Calculated properties

compound; space group; system; functional; remark; result; experiment
Na2CaBi2Nb4O15; Cmc2_1; -; r2SCAN; -; bulk modulus 91 GPa; -
NdRh2Pd4InB; P4mm; -; r2SCAN; -; volume 15.7 Å³/atom; -
CaRhBi; Pnma; -; Eliashberg theory (on r2SCAN's linear response, with PBEsol's spin-orbit correction); -; "Sommerfeld coefficient γ in r2SCAN, with any correction for spin-orbit coupling 5.40 mJ/(mol K²); superconducting temperature by anisotropic Eliashberg theory in r2SCAN, with any correction for spin-orbit coupling 0.3 K; electron-phonon coupling λ 0.43; superconducting temperature by isotropic Eliashberg theory in r2SCAN, with any correction for spin-orbit coupling 0.3 K; London penetration depth without defects in r2SCAN, with any correction for spin-orbit coupling 73 nm; coherence length without defects in r2SCAN, with any correction for spin-orbit coupling 1504 nm"; -
MoTeSe; P-3m1; -; G0W0@r2SCAN (with r2SCAN's spin-orbit coupling added); -; "calculated least direct gap by G0W0 with spin-orbit coupling 1.47 eV; calculated excess of the least direct gap over the band gap by G0W0 with spin-orbit coupling 0.61 eV"; -
ScTi4N5; Immm; -; r2SCAN+DMFT at 600 K with no U on the anions; -; "weight of the conductivity under 0.5 eV by DMFT, as a share of the bands' 93 %; daylight transmittance of a metal's 10 nm film by DMFT 74 %; solar absorptance of a flat surface by DMFT 33.5 %; absorption coefficient at 5000 nm by DMFT 58.6 per μm; reflectance at 5000 nm by DMFT 96 %; paramagnet's gap in DMFT's optics 0.0 eV"; -
ScCrTeO6; P-31c; -; derived from displacements and Berry phases for the dielectric response (r2SCAN); -; lowest polar vibration 205 cm⁻¹; -
Zr3Zn3C; Fd-3m; -; r2SCAN; -; "density 7.08 g/cm³; energy above competing phases -8 meV/atom; cohesive energy 4.72 eV/atom; states at Fermi level 0.70 per eV per atom"; -
Zn3Al2Te6; C2; -; r2SCAN+rVV10; -; "density 5.18 g/cm³; energy above competing phases 13 meV/atom; cohesive energy 3.04 eV/atom"; -
In2Si2O7; C2/m; -; the Bethe-Salpeter equation for an X-ray absorption spectrum (on r2SCAN's bands); at one of O's 3 sites; cross-section at the first peak of the O K edge by the Bethe-Salpeter equation 1.31 Mb; -
Y4TiN5; I4/mmm; -; r2SCAN; -; "density 5.76 g/cm³; energy above competing phases 120 meV/atom; cohesive energy 6.35 eV/atom; states at Fermi level 0.17 per eV per atom"; -
gallium(II) oxide; Imm2; -; DD-RSH-CAM with spin-orbit coupling; -; calculated band gap 4.01 eV; -
PrAg2Sn2(116) surface; I4/mmm; -; r2SCAN+rVV10; -; work function 4.03 eV; -
CdAl4As4S; P1; -; r2SCAN; -; "density 3.97 g/cm³; energy above competing phases 24 meV/atom; cohesive energy 3.64 eV/atom"; -
Co2TiGa; Fm-3m; -; r2SCAN; -; "largest atomic moment 1.17 μB; magnetisation 0.00 T; size of the spin polarisation at Fermi level 0.00 %; lead of parallel spins over the best other order -41 meV per magnetic atom"; saturation moment per atom 0.188 μB (at 4.2 or 5 K)
SrLaMgRuO6; P21; -; a learned potential, harmonic, on a structure that the potential relaxed and DFT didn't; -; "lowest optical phonon at Γ (negative if imaginary) by a learned potential 78 cm⁻¹; highest phonon at Γ without the LO shift by a learned potential 760 cm⁻¹; lowest phonon among the waves that double the cell (negative if imaginary) by a learned potential 59 cm⁻¹; most imaginary phonon (negative, or 0 if there is none) by a learned potential 0 cm⁻¹; top of the phonon spectrum by a learned potential 762 cm⁻¹; mean phonon frequency by a learned potential 339 cm⁻¹"; -
Y2Te4O11; C2/c; -; PBE0; without LO-TO splitting; highest zone-center phonon 811 cm-1; -
Au4SnO4; P4_2/n; -; r2SCAN's bands fitted to HSE06's (with spin-orbit coupling); -; band gap of the bands used, in HSE06 with spin-orbit coupling 0.78 eV; -
TiNbB4; Immm; -; PBEsol; -; resistivity at 300 K of a square wire 8 nm wide 16.0 μΩ cm; -
AgCu2AsTe4; I-4; temperature: 300; r2SCAN; -; "share of the heat-carrying phonons' scattering that is by four-phonon collisions at 300 K by the Boltzmann equation in r2SCAN 16.0 %; free path beyond which half of the heat is carried at 300 K by the Boltzmann equation in r2SCAN 52.9 nm"; -
CdNpO4; Cmmm; -; r2SCAN; -; lowest optical vibration at Γ 86 cm⁻¹; -
Ag2MgGeTe4; I-42m; -; r2SCAN with the gap of HSE06, with independent particles; -; "highest principal long-wave refractive index 3.15; energy of the single oscillator that stands for its dispersion 2.6 eV"; -
Gd6WO12; R-3; -; Meep, on r2SCAN with the gap of HSE06; -; "wire-grid extinction ratio at 193 nm 20.7 dB; wire-grid transmittance at 193 nm 36 %"; -
Ge2Sb2Se5; P-3m1; -; rev-vdW-DF2; -; formation energy -0.25 eV/atom; -
Ag2CuP4O12; C2/c; -; r2SCAN+U; the magnetic order is undecided; magnetic moment 0.05 μB/atom; -